Simulation summary

r²SCAN predicts that Ge replacing Mg (Ge_Mg) in MgZn₃Se₄ in P-43m (an ordered alloy) has a d_NN(Ge–Se) at q = +2 of 2.41 Å, a Ge dopant offset from the lattice site at q = +2 of 0.01 Å, a d_NN(Ge–Se) at q = 0 of 2.69 Å and a Ge dopant offset from the lattice site at q = 0 of 0.02 Å.